Calculated properties

Q: What does ωB97X-D3(BJ) give for the reactant complex of the gas-phase ligand exchange W((CH3)3CN)2(N(CH3)2)2 + BH3 → WH((CH3)3CN)2(N(CH3)2) + BH2N(CH3)2 (singlet)?
A: The d(W–N) for the bond broken by the reaction is 2.16 Å, the Mayer bond order (MBO) of the W–N bond cleaved during the reaction is 0.50, the d(B–H) for the bond broken by the reaction is 1.24 Å, the Mayer bond order (MBO) of the B–H bond cleaved during the reaction is 0.80, the W-H internuclear distance for the bond formed in going from reactants to products is 2.27 Å and the tungsten-hydrogen bond order from Mayer analysis for the bond that the reaction forms is 0.15.